r2SCAN gives an O atom (bonded to 1 In, 1 Ga and 2 Zn; 3.35 Å from the defect) at an O vacancy holding one H (charge -1; as H on metal; the missing O was bonded to 1 In, 1 Ga and 1 Zn; nearest metals Ga at 1.8 Å, Zn at 2.1 Å, In at 2.6 Å, Zn at 2.7 Å and Zn at 3.3 Å) in a-InGaZnO4 (remark: not checked against measurements; a learned potential made the glass; it may ionize in a larger cell; metals trap two of the electrons, and in HSE06 such forms are almost never as stable as charge +1; includes a lasting rearrangement of the glass; without the cell's charged background, about 0.2 eV higher per unit of positive charge; with the core hole its sign may differ) an O 1s XPS binding energy shift (initial-state approximation) referenced to the mean of all O sites in the defect-free film of 0.37 eV and an O 1s binding energy shift in the initial-state approximation, relative to the same atom without the defect of 0.01 eV.